{"formula": "unsupported w-ZnO(10-10) film (P6_3mc, 6 cation layers)", "case": "1 Mg (on Zn) per 34 Å² 2×1 cell, clean faces, dopants at the film centre", "xc": "r2SCAN+rVV10", "remark": "not checked against measurements", "mean Δ bond vector, doped vs undoped, cation layer 1 from the surface, symmetrized over both faces [Å]": 0.00, "mean Δ bond vector, doped vs undoped, cation layer 2 from the surface, symmetrized over both faces [Å]": 0.01, "mean Δ bond vector, doped vs undoped, cation layer 3 from the surface, symmetrized over both faces [Å]": 0.01}
{"formula": "sapphire (alumina)", "case": "point defect Hg_Al, charge 0, spin 1/2, about C1 symmetry, nucleus: Al with 6 O at 1.84 to 1.97 Å, 1.89 Å from the atom with the most spin", "xc": "DD-PBE0 on HSE06 geometries", "remark": "the isotropic part lacks core polarization", "isotropic hyperfine parameter a for ²⁷Al [MHz]": -7.54, "axial part b of the aluminum-27 hyperfine interaction (A∥ = A_iso + 2b) [MHz]": 0.36}
{"formula": "amorphous In-Ga-Zn oxide (In:Ga:Zn = 4:1:1)", "case": "O atom (bonded to 2 In and 1 Ga; 3.13 Å from the defect) at interstitial H (charge -1; as a hydroxyl; nearest metals In at 2.5 Å, In at 2.7 Å, In at 2.8 Å, In at 3.2 Å and In at 3.3 Å)", "xc": "HSE06 on r2SCAN geometries", "remark": "such values missed their lab check; a learned potential made the glass; metals trap two of the electrons, and in HSE06 such forms are almost never as stable as charge +1; includes a lasting rearrangement of the glass", "nuclear quadrupole coupling constant C_Q of ¹⁷O [MHz]": 5.73}
{"formula": "amorphous In-Zn-O with In:Zn = 5:1", "case": "In atom (with a share of the trapped electrons; neighbours O at 2.06, 2.06, 2.15 and 2.41 Å; nearest metal In at 2.83 Å; 4.22 Å from the defect) at interstitial H (charge -1; as a hydroxyl; nearest metals In at 2.6 Å, In at 3.0 Å, In at 3.0 Å, In at 3.3 Å and In at 3.3 Å)", "xc": "r2SCAN ΔSCF", "remark": "not checked against measurements; a learned potential made the glass; the structure isn't a minimum in HSE06; it may ionize in a larger cell; metals trap two of the electrons, and in HSE06 such forms are almost never as stable as charge +1; includes a lasting rearrangement of the glass; without the cell's charged background, about 0.2 eV higher per unit of positive charge", "In 3d core-level binding energy shift relative to the In average in the defect-free film [eV]": -0.55}
{"formula": "CH2CHNH2* → CHCHNH2* + H* on Co/Si-terminated CoSi2(110)", "xc": "rev-vdW-DF2", "remark": "not checked against measurements", "reaction energy for separately adsorbed reactants and products [eV]": 0.07}
{"formula": "otherwise hydrogen-terminated Si(001) 2x1 surface", "case": "reaction GeH3SiH3(g) → GeH3* + SiH3* (dissociative adsorption) at neighbouring atoms of two dimers in one row (bare Si and bare Si), lateral cell area of 2.36 nm²", "xc": "transition-state theory on r2SCAN+rVV10", "remark": "this method missed its lab check on barriers", "log10 of the rate coefficient in s⁻¹ for crossing the barrier out of the adsorbed state at 800 °C": 11.2, "log10 of the rate coefficient in s⁻¹ for crossing the barrier out of the adsorbed state at 1000 °C": 11.3}
{"formula": "wurtzite GaN", "sg": "P63mc", "case": "Zn on Ga's site", "xc": "DD-RSH-CAM", "distance between Zn and its nearest neighbor N in the +1 charge state [Å]": 1.93, "Zn dopant offset from the lattice site at q = +1 [Å]": 0.17}
{"formula": "vertically stacked bilayer of HfSSe over HfS2 (HfSSe ordered S-Hf-Se from below) in AbC AbC stacking", "case": "stacking sequence read from the bottom up, capital letters denote anions, lattice-matched by strain", "xc": "r2SCAN+rVV10", "remark": "not checked against measurements", "distance from the top atomic plane of the lower layer to the bottom atomic plane of the upper layer [Å]": 3.027, "potential step (top vacuum minus bottom vacuum) [mV]": -33.1, "interlayer shear frequency ω_S in the rigid-layer model [cm-1]": 15.5, "out-of-plane rigid-layer mode frequency [cm-1]": 30.4, "areal density of electrons transferred from the bottom to the top layer [×10¹² cm⁻²]": -0.18}